First-principles data

An O atom (bonded to 2 In, 1 Ga and 1 Zn; 3.96 Å from the defect) at interstitial H (charge +1; as a hydroxyl; nearest metals Ga at 2.3 Å, Zn at 2.4 Å, Ga at 2.5 Å, Ga at 2.9 Å and In at 3.3 Å) in amorphous In-Ga-Zn oxide (In:Ga:Zn = 2:1:2) was studied in r²SCAN (remark: such values missed their lab check; a learned potential made the glass; includes a lasting rearrangement of the glass), where its oxygen-17 quadrupolar coupling C_Q equals -1.44 MHz and its EFG tensor asymmetry equals 0.17. Within r²SCAN, an O atom (bonded to 4 Ga at 1.87 to 2.09 Å) in amorphous indium-gallium oxide (1:5 In:Ga) (quenched sample no. 2, free of defects) (remark: such values missed their lab check; a learned potential made the glass) is found to have an oxygen-17 quadrupolar coupling C_Q of 2.35 MHz and an EFG tensor asymmetry of 0.71. the [001] asymmetric tilt Σ5 (740)/(810) GB of fcc-Cu was studied in RPBE (remark: the same calculation in r2SCAN missed its lab check), where its excess energy of the grain boundary per unit area equals 0.823 J m-2. Within HISS, a vacancy of Si next to a vacancy of Si in diamond cubic Si (Fd-3m) (net spin 1 μB at charge -1 and 0 μB at charge -2) (remark: the spin is unsure; may be a broken-symmetry spin state; this method missed its lab check) is found to have a (-/2-) thermodynamic transition level above the valence band edge of 1.16 eV and a (-/2-) thermodynamic transition level below the conduction band edge of 0.26 eV. The reaction Sn* + F* + Hacac(g) → Sn(acac)* + HF(g) at a top Sn atom (originally bonded to 5 O and 1 F) on surface-fluorinated rutile-type SnO2(110) with an areal F density of 9.3 nm⁻² (simulation cell with a 1.29 nm² cross-section parallel to the surface) was studied in HSE06-D3(BJ)//r²SCAN+rVV10 (remark: not checked against measurements; sensitive to the slab's thickness), where its ligand uptake energy (negative = exothermic) equals 0.05 eV. A B-on-O substitution in tetragonal germanium dioxide was studied in DD-RSH-CAM (remark: an unsure finite-size correction; the host's gap may be too wide), where its (5+/3+) thermodynamic transition level above the valence band edge equals 3.16 eV and its (5+/3+) thermodynamic transition level below the conduction band edge equals 2.08 eV. La on Ga's site in ZnInGaO4 (R3m) (ordered model, neutral, 1e20 defects/cm³) was studied in HSE06 (partly with r²SCAN force constants) + T-matrix and Boltzmann transport (remark: the same calculation in r2SCAN missed its lab check; the real, disordered material conducts heat much less well), where its avg. phonon-defect scattering rate (ΔIFC only, f = 0.5 THz) equals 0.012 ns⁻¹, its avg. phonon-defect scattering rate (ΔIFC only, f = 1 THz) equals 0.22 ns⁻¹, its avg. phonon-defect scattering rate (ΔIFC only, f = 1.5 THz) equals 1.6 ns⁻¹, its avg. phonon-defect scattering rate (ΔIFC only, f = 2 THz) equals 39 ns⁻¹, its avg. phonon-defect scattering rate (ΔIFC only, f = 3 THz) equals 66 ns⁻¹ and its avg. phonon-defect scattering rate (ΔIFC only, f = 4 THz) equals 53 ns⁻¹. A C atom (in C5H7O2; bonded to 3 H and C; one of 2 alike) of reacted acetylacetone (enol) (split into C5H7O2 (on Hf) and H (on N)) on aminated m-HfO2(001) with 3.8 bridging NH2/nm² and 3.8 bridging OH/nm² (adsorbed at an areal density of 0.95/nm²) was studied in r²SCAN on r²SCAN+rVV10 geometries (remark: the surface is metastable, as it has a lower form; other products may be lower), where its ground-state Bader charge of C equals -0.08 e, its C Bader charge (core-hole state, incl. hole charge) equals -1.16 e, its increase in the adsorbate's Bader electron population with the core hole (an overestimate of the charge transfer) equals 0.13 and its range of initial-state C 1s core-level shifts among like atoms (max − min) equals 0.15 eV. Within B3LYP-D4/C-PCM, the fifth transition state in the aqueous cleavage of the Si-N bond of Si(NH2)3-N(SiH3)2 (a cluster model of silicon nitride) by HF with HCl (3 further explicit waters, etchant at 1 mol/L, its parts already together, associative path; at this point: 2 H transfers) is found to have a d(Si–N) for the bond to the leaving group of 2.007 angstrom and a magnitude of the imaginary wavenumber of 978 cm^-1. Within ωB97M-V/C-PCM//B3LYP-D4, the wet-etch step in which aqueous Cl⁻ breaks the Al-O bond of the Al2O3 cluster model Al(OH)2(H2O)-OAl(OH)2(H2O) (3 extra explicit H2O, [etchant] = 1 M, incoming ligand coordinates to the metal first) (remark: this method missed its lab check; the change with temperature is unreliable; the metal has fewer neighbors than in many solids, so may react far more easily than its film; the metal may hold too few waters; ωB97M-V's barriers on metals are below measured ones; forms with a further bridge, which can be much lower, were left out) is found to have a log10 of the per-bond transition state theory rate in s⁻¹ at 80 °C in 1 M etchant of 7.3. Within transition-state theory with Eckart tunneling on PW6B95-D3(BJ)//ωB97X-D3(BJ), the protolytic elimination of HF from SiF4 + HCOOH to form SiF3OCHO in the gas phase (remark: the same calculation in ωB97M-V missed its lab check on rates) is found to have a log10 of the bimolecular rate constant in cm³/(molecule·s) at 100 °C (high-pressure limit) of -21.3, a log10 of the bimolecular rate constant in cm³/(molecule·s) at 200 °C (high-pressure limit) of -19.8, a log10 of the bimolecular rate constant in cm³/(molecule·s) at 300 °C (high-pressure limit) of -18.8 and a log10 of the bimolecular rate constant in cm³/(molecule·s) at 400 °C (high-pressure limit) of -18.1. Within BEEF-vdW on rev-vdW-DF2 geometries, an ordered monolayer of the alcohol C18H38O (R-OH → RO* + H*, R = octadecyl, H* on a surface anion) on clean anatase TiO2(101) surface (1-molecule cell, 2.58 molecules/nm²) (remark: this kind of calculation missed its lab check; such changes were mostly too negative; protons moved, so the layer isn't quite the equation's product) is found to have a WF shift vs. uncoated substrate (flat-band vacuum-level step) of -1.31 eV. Within PBE0-D3(BJ)//ωB97X-D3(BJ), the pre-reaction complex for the gas-phase abstraction reaction MoO2I2 + H → MoO2I + HI (doublet state) (remark: not checked against measurements) is found to have an enthalpy relative to the separated reactants at 298 K of -55.4 kJ mol⁻¹. Within r²SCAN on r²SCAN+rVV10 geometries, a Cl atom (in Cl2Hf; bonded to Hf) of the adsorbed product of the step O-H* + O-HfCl3* → (O)2HfCl2* + HCl (earlier: HfCl4 binds at O-H and loses Cl as HCl) on hydroxylated (0001) surface of α-Al2O3 with a bridging OH density of 15.3 nm⁻² (adsorbed at an areal density of 0.73/nm²) (remark: the product may have lower forms) is found to have a ground-state Bader charge of Cl of -0.70 e, a Cl Bader charge (core-hole state, incl. hole charge) of 0.07 e and an increase in the adsorbate's Bader electron population with the core hole (an overestimate of the charge transfer) of 0.23. the oxidation of the Si-Si linkage in SiH(SiH3)2-SiH3 (a molecular model of silicon) in aqueous media with H2O2 as the oxidant (with 3 extra water molecules treated explicitly, 1 mol L⁻¹ etchant, oxidation via a multistep mechanism) was studied in r²SCAN-D4/SMD//B3LYP-D4 (remark: this method missed its lab check; the change with temperature is unreliable), where its log10 of the per-bond transition state theory rate in s⁻¹ at 80 °C in 1 M etchant equals -1.5. Within HSE06 (relaxed in HSE06), an interstitial O2 molecule in amorphous In-Ga-Zn oxide (In:Ga:Zn = 2:1:1) (at a site beside a void where it rests at charge 0 as a triplet O2 molecule, with O bonded to no metal, and O bonded to Zn at 2.49 Å) (remark: a learned potential made the glass; not checked against measurements, and a related check on crystals missed; one site in one model; includes a lasting rearrangement of the glass) is found to have a (0/2-) thermodynamic transition level below the conduction band edge of 0.42 eV and a (-/2-) thermodynamic transition level below the conduction band edge of 0.41 eV. Within RPBE//rev-vdW-DF2, the reaction BOCH(CH2N(CH3)2)(CH3)* → dmap* + B* on Ni(111) (dmap: 1-dimethylamino-2-propoxide) is found to have an activation energy (E_a) relative to the adsorbed reactant state of 2.63 eV. A La-on-Zr substitution in monoclinic zirconia (No. 14) (charge +2, spin 3/2, about C1 symmetry, nucleus: O with 3 Zr at 2.14 to 2.20 Å, 1 La at 2.38 Å and 1 O at 2.39 Å, 2.39 Å from the atom with the most spin) was studied in r²SCAN on HSE06 geometries (remark: a lower, rearranged state exists; the sign means little, as η is near 1), where its oxygen-17 quadrupole coupling constant (QCC) equals -0.39 MHz. A free-standing 1.17 nm thick (110) film of Au (Fm-3m) (8 atomic layers, 300 K, current along [1-10]) was studied in PBEsol + non-self-consistent spin-orbit coupling on rescaled r²SCAN geometries (remark: not checked against measurements), where its ballistic conductance per unit width G/W equals 13.6 G₀/nm, its Sharvin conductance per unit cross section G_Sh/A equals 0.915 ×10¹⁵ S/m², its specific ballistic conductance (G/A) divided by its bulk value equals 0.999 and its CRTA conductivity divided by the bulk value at identical τ equals 0.897. the gas-phase dissociative ionization e⁻ + AsH2Et → AsHEt + H⁺ + 2 e⁻ was studied in CCSD(T)//ωB97X-D3(BJ) (remark: not checked against measurements), where its 0 K thermochemical limit for the reaction equals 16.71 eV. gaseous WCl2Br3 (name: tribromodichlorotungsten) was studied in ωB97M-V//ωB97X-D3(BJ), where its W 5d character of the orbital vacated on vertical ionization equals 62 %, its Br 4p character of the orbital vacated on vertical ionization equals 25 %, its Cl 3p character of the orbital vacated on vertical ionization equals 10 % and its root-mean-square (RMS) radius of the orbital from which the electron is removed in vertical ionization equals 1.8 angstrom. Within r²SCAN + transition-state theory with r²SCAN vibrations, the Cu vacancy on Al-terminated C2/m CuAl(110) (ideally cleaved surface, lowest-energy termination, cell angle β = 125°) (remark: this method missed its lab check on pure metals' adatoms; its lowest form is Al vacancy plus Al on Cu's site; a lower path may exist; a lower form of the defect may exist; may depend on the cell's size; this ideal face wouldn't be stable in equilibrium; the path runs obliquely to this direction) is found to have a decimal logarithm of the defect diffusivity in cm²/s for surface migration across [1-10] at 300 °C of -13.0. Within r²SCAN, an O atom (bonded to 3 In at 2.09 to 2.24 Å) in In2O3 with an amorphous structure (quenched sample no. 3, free of defects) (remark: such values missed their lab check; a learned potential made the glass; the sign means little, as η is near 1) is found to have an oxygen-17 quadrupolar coupling C_Q of -4.52 MHz and an EFG tensor asymmetry of 0.93. the surface reaction CCN_ads → CN_ads + C_ads over Rh(211) was studied in harmonic transition-state theory on r²SCAN+rVV10//rev-vdW-DF2 (remark: the same calculation in rev-vdW-DF2 missed its lab check on barriers; the slab's lower magnetic state isn't used), where its log₁₀ of the forward rate constant k_f (s⁻¹) at 200 °C equals 5.6, its log₁₀ of the forward rate constant k_f (s⁻¹) at 300 °C equals 6.8, its log₁₀ of the forward rate constant k_f (s⁻¹) at 400 °C equals 7.7 and its log10 of the reverse reaction rate per site in s⁻¹ at unit coverages and 300 °C equals -4.4.